Simulation summary

formula & space group & system & method & remark & result \\
\hline
Pb$_{5}$O$_{4}$ & Pmmn & - & r²SCAN+rVV10 & - & density 9.57 g/cm³; energy above competing phases 14 meV/atom; cohesive energy 4.11 eV/atom; states at Fermi level 0.06 per eV per atom \\
TaW$_{2}$Ge & P4/nmm & - & r2SCAN & - & formation energy -0.04 eV per atom \\
Co3Ir & P63/mmc & - & r2SCAN & - & energy given off on taking up solid S 1.04 eV per S atom; mass that the first step takes up as S 26.1 % \\
ScAl$_{3}$C$_{3}$ & P6$_{3}$/mmc & - & r²SCAN+rVV10 & - & net magnetic moment 0.00 μB per atom \\
ZnNi$_{2}$ZrO$_{5}$ & Cm & - & the learned potential PET-OMATPES, at its own relaxed structure and not DFT's & - & volume in a learned potential, at its own relaxed structure 10.85 Å³ per atom; formation energy in a learned potential, at its own relaxed structures -1.960 eV per atom; energy above rivals in a learned potential, at its own relaxed structures 131 meV per atom \\
BaYNiO$_{4}$ & P$\bar{1}$ & - & r²SCAN+U & - & formation energy -2.63 eV per atom \\
TaRhCu & Cmcm & - & r2SCAN & - & volume 14.6 Å³ per atom \\
MgTiTe & P3m1 & - & r²SCAN+rVV10 & - & density 3.90 g/cm³; energy above competing phases 109 meV/atom; cohesive energy 3.66 eV/atom; states at Fermi level 0.27 per eV per atom \\
NaSrCd2GeBi & P21/m & - & r2SCAN & - & formation energy -0.46 eV per atom \\
Cr$_{5}$B$_{3}$ & I4/mcm & double counting: fixed, bands: r2scan, kelvin: 600 & r²SCAN+DMFT at 600 K with a fixed double counting & - & magnetic ions' share of the states at the poorer edge of the gap by DMFT, taken as 0 if there is no gap or a wide band sets it 0.00 % \\
GeV$_{2}$O$_{4}$ & Fd$\bar{3}$m & - & r2SCAN & - & density 5.35 g/cm³; energy above competing phases 155 meV/atom; cohesive energy 5.65 eV/atom \\
LiCrS2 & P63mc & (10-12) surface & r2SCAN & - & surface energy 0.80 J/m² \\
K$_{5}$Ti$_{6}$Te$_{12}$ & Cm & - & r²SCAN+rVV10 & the magnetic order is undecided & largest atomic moment 0.81 μB; magnetisation 0.08 T; size of the spin polarisation at Fermi level 100 %; lead of parallel spins over the best other order 0.0 meV per magnetic atom \\
K$_{2}$Fe$_{5}$Ge$_{6}$O$_{19}$(OH)$_{3}$ & P3 & - & r²SCAN+U & the magnetic order is undecided & largest atomic moment 4.05 μB; magnetisation 0.15 T; lead of parallel spins over the best other order -130 meV per magnetic atom \\
CaNi2O3(O2) & Pmmn & - & HSE06 & - & formation energy -1.34 eV per atom \\
Li$_{2}$MnGeO$_{4}$ & Pmn2$_{1}$ & - & r²SCAN+U & - & bulk modulus 88 GPa \\
Fe4Pt2CuGa & I4/mmm & - & r2SCAN & - & shear modulus 77 GPa; Young's modulus 203 GPa \\
Cu$_{5}$FeGa$_{4}$Rh$_{2}$O$_{13}$ & P$\bar{6}$m2 & - & r²SCAN+U+rVV10 & - & volume 11.1 Å³ per atom \\
Zr$_{2}$SnO$_{5}$ & P$\bar{1}$ & - & r²SCAN+rVV10 & - & formation energy -3.16 eV per atom \\
Mg$_{3}$V$_{2}$O$_{5}$ & C2/m & - & LDA+U, by the generalised Bloch theorem & - & period of the spin spiral, by the generalised Bloch theorem 7 Å \\
Co3Ni2Pd2Cu5 & P4/nmm & - & r2SCAN & the magnetic order is undecided & largest atomic moment 2.04 μB; magnetisation 0.58 T; size of the spin polarisation at Fermi level 55 %; lead of parallel spins over the best other order -0.3 meV per magnetic atom \\
ScCrS$_{3}$ & P6$_{3}$22 & - & HSE06 & - & theoretical band gap 1.95 eV \\
AlO(NO3) & P21/c & - & r²SCAN+rVV10 & - & net magnetic moment 0.00 μB per atom \\
Li3Be2(PO4)F4 & R3 & - & an optimally tuned hybrid & - & theoretical band gap 10.91 eV \\